Computed values

| compound | space group | system | theory | remark | result |
|---|---|---|---|---|---|
| amorphous phase of In-Ga-Zn-O with 5:1:6 cation stoichiometry | - | O vacancy holding two H (charge +1; as two H on metals; the missing O was bonded to 4 Zn; nearest metals Zn at 1.8 Å, Zn at 1.9 Å, Zn at 1.9 Å, Zn at 2.1 Å and Ga at 3.5 Å) | HSE06 on r2SCAN geometries | not checked against measurements; a learned potential made the glass; the structure isn't a minimum in HSE06; this form is never the stable one in HSE06 | square root of the second central moment of the full EPR spectrum due to In, Ga and H hyperfine interactions 15.9 mT; square root of the second central moment of the full EPR spectrum due to In, Ga and H hyperfine interactions without the nucleus contributing most 8.1 mT; fractional spin participation ratio in a supercell of approximately 160 atoms 0.049 |
| low-density amorphous structure of InGaZnO₄ at 5.53 grams per cubic centimetre | - | O atom (bonded to 1 In, 1 Ga and 2 Zn; 2.55 Å from the defect) at an O vacancy (charge +2; the missing O was bonded to 2 In, 1 Ga and 1 Zn; nearest metals Zn at 2.2 Å, In at 2.5 Å, In at 2.6 Å, Ga at 3.0 Å and Ga at 3.3 Å) | HSE06 on r2SCAN geometries | such values missed their lab check; a learned potential made the glass; includes a lasting rearrangement of the glass | C_Q (e²qQ/h) of ¹⁷O -3.53 MHz |
| amorphous phase of In-Ga-Zn-O with 2:1:2 cation stoichiometry | - | O atom (bonded to 2 In and 2 Zn; 2.70 Å from the defect) at interstitial H (charge -1; as a hydroxyl; nearest metals Ga at 2.4 Å, Zn at 2.4 Å, Zn at 2.6 Å, Zn at 2.7 Å and Zn at 2.9 Å) | LAK on r2SCAN geometries | such values missed their lab check; a learned potential made the glass; metals trap two of the electrons, and in HSE06 such forms are almost never as stable as charge +1; includes a lasting rearrangement of the glass | C_Q (e²qQ/h) of ¹⁷O 1.79 MHz |
| amorphous SiO₂ with 4.1×10¹⁴ OH/cm² | - | reaction [C4H7O2]* + Ru(tmm)(CO)3 → [C4H7O2]Ru(tmm)(CO)2* + CO (Ru(tmm)(CO)3 = tricarbonyl(trimethylenemethane)ruthenium) at a full inhibitor layer of butanoic acid (bound by nPrCOOH + OH* → C4H7O2* + H2O; 3.4 per nm²), less one molecule per cell,, 1.45 nm² supercell, gas pressure 10 Pa | transition-state theory on ωB97M-V//r2SCAN+rVV10 | not checked against measurements; an unconfirmed saddle; one patch of a glass that a learned potential made; the slab has a lower form; with estimated vibrations | decadic logarithm of the rate coefficient in s⁻¹ for reaction out of the adsorbed state at 250 °C -3.2 |
| reaction 1/2 CoSi(s) + Si2Cl6(g) → 1/2 CoSi2(s) + 3/2 SiCl4(g) | - | - | rev-vdW-DF2 | not checked against measurements | ΔE_elec of reaction -0.19 eV; Gibbs free energy of reaction at 200 °C and 1 bar partial pressure of each gas -0.46 eV; Gibbs free energy of reaction at 300 °C and 1 bar partial pressure of each gas -0.50 eV; Gibbs free energy of reaction at 400 °C and 1 bar partial pressure of each gas -0.55 eV |
| ZrH₃ + H⁻ channel of DEA to gaseous ZrH₄ | - | - | r2SCAN-D4//ωB97X-D3(BJ) | not checked against measurements | thermodynamic threshold (T = 0 K) 2.30 eV |
| amorphous Si3N4 with 4.3 NH2 and 4.3 NH per nm² | - | reaction [C8H17O3P]H* + RuO4 → [C8H17O3P]ORuO2(OH)* at a full inhibitor layer of octylphosphonic acid (bound by OctPO3H2 + NH2* → PC8H18O3* + NH3; 4.3 per nm²), 1.16 nm² cell, gas at 10 Pa | transition-state theory on rev-vdW-DF2//r2SCAN+rVV10 | not checked against measurements; its edge-sharing tetrahedra may be unusually reactive; one patch of a glass that a learned potential made; the slab has a lower form; with estimated vibrations | log10(r_net / s⁻¹) per site at 150 °C, competing reactions neglected -6.7; log10(r_net / s⁻¹) per site at 250 °C, competing reactions neglected -5.3; log10(r_net / s⁻¹) per site at 350 °C, competing reactions neglected -4.2 |
| clean wz-ZnO(101̄0) surface | - | surface O atom (bonded to 3 Zn, and to Hf of the adsorbate; 1.0 Å below the adsorbate-free surface's top heavy atom; one of 2 alike) beside the adsorbed product of the step HfCl3* → HfCl2* + Cl* (earlier: HfCl4 dissociates at its bond to Cl), areal coverage of 0.75 per square nanometer | r2SCAN+rVV10 | the product may have lower forms | d_min(O–Zn) 1.98 Å; longest O–Zn bond 2.09 Å; substrate–adsorbate bond distance d(O–Hf) 2.02 Å |
| Ru(0001) (clean surface) | - | C atom (in CH3; bonded to 3 H, and to 3 Ru of the surface) of reacted AlHMe2 (split into CH4Al (on Ru) and CH3 (on Ru)), areal coverage of 0.99 per square nanometer | RPBE ΔSCF on r2SCAN+rVV10 geometries | not checked against measurements; other products may be lower | core-level C 1s binding-energy shift (relative to C bonded to 3 H and Al in gaseous AlHMe2, after adding the adsorbate-free surface's work function) -0.62 eV |
| gaseous TeH(OMe) | - | name: hydrido(methoxo)tellurium | ωB97M-V//ωB97X-D3(BJ) | - | ΔE for cation relaxation from the neutral equilibrium structure -0.32 eV |
| bare Mo(110) | - | inhibitor layer of ethanethiol (bound by EtSH → C2H5S* + ½ H2), 1.54 nm² cell | RPBE//r2SCAN+rVV10 | r2SCAN+rVV10 missed its lab check on layers' densities and losses | coverage-dependent reaction energy per added molecule (5.2 to 5.9 molecules per nm²) -0.59 eV; coverage-dependent reaction energy per added molecule (5.9 to 6.5 molecules per nm²) 1.13 eV |
| the gas-phase silylation MoOCl4 + SiH4 → MoO(SiH3)Cl3 + HCl | - | - | ωB97M-V//ωB97X-D3(BJ) (ωB97X-V for some structures) | not checked against measurements | enthalpic barrier at 298 K from infinitely separated reactants along the singlet reaction path 118.4 kJ/mol |
| unsupported 5-cation-layer HfO₂ (1̄11) slab cleaved from the monoclinic P21/c phase | - | 3 H₂O adsorbed on each surface per 44 Å² cell | r2SCAN+rVV10 | not checked against measurements; sensitive to the arrangement of H; the k-mesh can miss a band edge | energy from the valence band maximum to the vacuum level (average of both surfaces) 6.10 eV; E_vac − E_CBM averaged over both faces 1.44 eV; calculated E_g (counting any surface states) 4.66 eV |
| amorphous In-Ga-Zn oxide (In:Ga:Zn = 2:1:3) | - | Ga atom (bonded to 5 O at 1.84 to 2.07 Å), defect-free, quenched sample 1 | LAK on r2SCAN geometries | such values missed their lab check; a learned potential made the glass | nuclear quadrupole coupling constant C_Q of ⁷¹Ga -14.0 MHz |
| AlN:Ca,Ti (4.17 and 4.17 cat%, respectively), layered hexagonal structure with the layers fixed flat | - | fully relaxed, single Al₄₄Ca₂Ti₂N₄₈ SQS | DFT-PBEsol | not checked against measurements | energy relative to the wurtzite-type (B4) structure 158.5 meV per formula unit |
| aqueous cleavage of the Sn-O bond of Sn(CH3)(OH)2-OSn(OH)2CH3 (a cluster model of a tin-oxo resist) by water | - | +3 explicit H2O, pure H2O, hydrolysis | ωB97M-V/C-PCM//B3LYP-D4 | this method missed its lab check; the metal has fewer neighbors than in many solids, so may react far more easily than its film; the metal may hold too few waters; ωB97M-V's barriers on metals are below measured ones; forms with a further bridge, which can be much lower, were left out | overall free-energy barrier ΔG‡ (25 °C, largest climb from the reactants or any earlier minimum) 19.7 kJ/mol; log10 of the reaction rate per bond in 1/s from the Eyring equation for pure water at 25 °C 9.3 |
| decomposition of adsorbed Ta(NH₂)F to adsorbed Ta(NH₂) and adsorbed F on the nitrogen-terminated (101̄1) face of ε-TaN | - | - | rev-vdW-DF2 | - | Ta-F bond length in the transition state (breaking bond) 3.01 Å; transition-state imaginary-mode wavenumber with immobile slab atoms, sign dropped 114 cm-1; transition-state net Bader charge of the adsorbate -0.57 e; change in forward activation energy on including zero-point energy -0.02 eV |
| the gas-phase reaction [BH2Br]2 → 2 BH2Br | - | - | ωB97M-V//PBE0-D3(BJ) | not checked against measurements | dissociation enthalpy ΔH at 298 K 91.4 kJ/mol; ΔG (298 K, 1 bar) 41 kJ/mol; ΔG (500 K, 1 bar) 5 kJ/mol; ΔG (700 K, 1 bar) -30 kJ/mol |
| AlN (aluminium nitride) | - | O interstitial defect, charge 0, atom: Al with 1 O at 1.73 Å and 3 N at 1.86 to 1.88 Å, 1.7 Å from the defect | DFT-r2SCAN | - | net Bader charge on Al in the ground state 2.42 e; Al Bader charge variation ΔQ with respect to the perfect lattice 0.02 e |
| (110) surface of germanium with every outermost atom terminated by a single hydrogen atom | - | etch step (*Ge)(*GeH)2GeH + MeOH(g) → (*Ge)(*GeH)2Ge(OCH3) + H2(g) (MeOH replacing H), 1.36 nm² slab model | HSE06-D3(BJ)//r2SCAN+rVV10 with a CCSD(T) cluster correction | r2SCAN+rVV10 missed its lab check on barriers | reaction barrier measured from the adsorbed initial state 2.02 eV; saddle-point energy relative to the separated-reactant asymptote 1.81 eV; reverse barrier from the adsorbed products 1.97 eV; overall reaction barrier, taken as the greatest climb from any state to a later one on the energy profile including desorption 2.02 eV |
| Mo(HCl)(NH)Cl₂ on Mo/N-terminated β-Mo₂N(001) | - | - | r2SCAN+rVV10//rev-vdW-DF2 | the same calculation in rev-vdW-DF2 missed its lab check; some starts fell apart, so it may be short-lived | ΔE_form (ref. Mo(s), HCl(g), NH₃(g), H₂(g)) -4.09 eV |
| rutile magnesium difluoride | P4₂/mnm, tetragonal | Si interstitial defect | DD-RSH-CAM | a lower state may be missing; the host's gap may be too wide; this method missed its lab check | (−3/−4) transition level above the valence band 13.04 eV; (−3/−4) transition level below the conduction band 1.17 eV |
| splitting of a free (CF₃)₂CHOH molecule into neutral CF₃CH(CF₂)OH and F fragments | - | parent molecule: hexafluoroisopropanol | B2GP-PLYP-D3(BJ)//ωB97X-D3(BJ) | not checked against measurements | BDE(0 K) 5.21 eV |
| electron-attachment-induced NH₂ loss from gas-phase InH(NH₂)₂ giving InH(NH₂)⁻ | - | - | ωB97M-V//ωB97X-D3(BJ) | not checked against measurements; a structure keeps a stray imaginary mode | thermodynamic threshold (T = 0 K) 1.67 eV |
| the reaction SiHCH3* → SiCH3* + H* on Ni-terminated δ-Ni2Si(100) (axes b < a < c) | - | - | RPBE//rev-vdW-DF2 | not checked against measurements | ΔE of reaction with adsorbates at infinite separation -0.04 eV |
| initially bare rutile SnO2(110), after replacing 0.8 O per nm² by 2 Cl each | - | reaction O(surface) + 2 HCl(g) → 2 Cl(surface) + H2O(g), 1.29 nm² cell | rev-vdW-DF2//r2SCAN+rVV10 | not checked against measurements; sensitive to the slab's thickness | avg. reaction energy, zero to current coverage -1.99 eV |
| AgTe3 | Im-3m | r2SCAN structure | r2SCAN with spin–orbit coupling + Boltzmann transport with a constant mean free path | not checked against measurements; without dispersion, so weakly bound layers or chains may lie too far apart; the lattice has imaginary phonons at 295 K in one or more functionals | transverse Lorentz-force magnetoresistance Δρ/ρ (mean over three axes, B × MFP = 100 T nm) 2.5 %; transverse Lorentz-force magnetoresistance Δρ/ρ (mean over three axes, B × MFP = 1000 T nm) 53 %; ordinary (orbital) longitudinal magnetoresistance averaged over three axes at a field–mean-free-path product of 100 T nm 0.49 %; ordinary (orbital) longitudinal magnetoresistance averaged over three axes at a field–mean-free-path product of 1000 T nm 6.1 % |
| single Zn_Si defect 4.1 Å beneath the Si-terminated NbSi₂(101̄2) surface | - | - | rev-vdW-DF2 | this method missed its lab check on pure metals | reaction energy ΔE for host + Zn(s) → Zn-substituted host + Si(s) 1.13 eV |
| gaseous Ga(NCO)2 | - | name: bis(isocyanato)gallium | ωB97M-V//ωB97X-D3(BJ) | - | Ga 4s component of the MO emptied upon vertical ionization 41 %; N 2p component of the MO emptied upon vertical ionization 20 %; Ga 4p component of the MO emptied upon vertical ionization 19 %; O 2p component of the MO emptied upon vertical ionization 8 %; share of the vertical-ionization hole orbital not accounted for by the isolated atoms' occupied shells 5 %; √⟨r²⟩ of the orbital emptied upon vertical ionization 2.0 Å |
| gas-phase reaction SnH3(nPr) → SnH2 + C3H8 | - | - | transition-state theory on CCSD(T)//PBE0-D3(BJ) | not checked against measurements | log10 k_uni (s⁻¹) in the high-pressure limit at 200 °C -10.4; log10 k_uni (s⁻¹) in the high-pressure limit at 300 °C -6.2; log10 k_uni (s⁻¹) in the high-pressure limit at 400 °C -3.2 |
| monoclinic ZrO2 | P21/c | Cu on Zr's site, charge 0, spin 1/2, about C1 symmetry, nucleus: O with 1 Cu at 1.86 Å and 2 Zr at 2.14 to 2.20 Å, 2.77 Å from the atom with the most spin | DFT-HSE06 | - | oxygen-17 hyperfine interaction tensor eigenvalue closest to zero -1.96 MHz; principal component of A(¹⁷O) with the second-largest magnitude -2.58 MHz; ¹⁷O HFC principal value A_ii (greatest in magnitude) -16.3 MHz; core-polarisation term of the isotropic ¹⁷O HFCC 4.01 MHz |
| the reaction Ir(EtCp)(chd)* → Ir(chd)* + (EtCp)* on Ir(111) | - | chd: 1,3-cyclohexadiene | optB88-vdW//rev-vdW-DF2 | the same calculation in rev-vdW-DF2 missed its lab check; DFT didn't follow the whole path; the saddle is mainly another motion than the bond's breaking | forward barrier E_a,fwd, referenced to the adsorbed reactant 0.55 eV; transition-state energy relative to the gas-phase reactant -0.84 eV |